formula, space group, system, method, remark, result
ZnSnO3, C2/m, -, GGA-PBE, -, heat of formation -1.49 eV per atom
SrPtIn2, Cmcm, "(001) surface plane, 4.0 Å slab", GGA-PBEsol, -, electron work function 3.45 eV
BeZn2S2Te, Imm2, "neutral v_{Zn} (next to 4 S), 30-site supercell, all Δμ = 0 relative to the elemental phases", PET-MAD-S 1.6+D3(BJ) (machine-learned potential), -, defect formation energy 2.80 eV
Zn4ZrSnSiGeN8, P1, -, r²SCAN, -, hole effective mass mh* harmonically averaged over directions 0.677 m_e; mixing energy relative to Zn4Sn2SiGeN8 and Zn4Zr2SiGeN8 in the P1 structure 0.443 meV atom⁻¹
B20 PtAl, P213, "(001) surface plane, 7.4 Å slab", GGA-PBE, -, surface energy per unit area 1.37 J/m2
ZrNbSn4S6Se6, P3m1, -, PBE+D3(BJ), -, mean density of states in a window of roughly ±0.4 eV centred on EF 0.160 states/eV per atom
Si2WGeO8, I-42m, -, DFT-LDA, doubtful: it includes the strain energy of another functional's geometry, heat of formation -2.15 eV per atom
Y2Hf2O7, C2/m, "(010) surface, 4.7 Å film", r²SCAN, -, surface energy per unit area 1.43 J/m2
HfNbSnS6, P3m1, -, optB88-vdW, -, mean density of states in a window of roughly ±0.4 eV centred on EF 0.248 states/eV per atom
Y2Al3SnSi, Cm, "(010) surface plane, 6.2 Å slab", GGA-PBEsol, -, average nearest-neighbour interatomic distance 2.725 Å; distance between the top and bottom atomic planes of the slab 4.894 Å; minimum nearest-neighbour distance 2.517 Å
thiospinel ZnCr2S4, -, -, GGA-PBEsol, -, largest on-site spin moment 2.701 μB
vacancy-ordered double perovskite Rb2PdCl6, -, -, GGA-PBEsol, -, extraordinary minus ordinary refractive index 0.000